With HSEsol, we obtain for the indium gallium aluminum nitride InGaAl₂N₄ (P3m1) ((0001) biaxial strain, ε∥ = +2%, ε⊥ = 0) a calculated direct band gap of 2.221 eV.
Calculations on Sr$_{2}$SnS$_{4}$ (#40) (-1.2% biaxial strain parallel to (010)) with HSE06@PBE yield a calculated bandgap of 3.6 eV.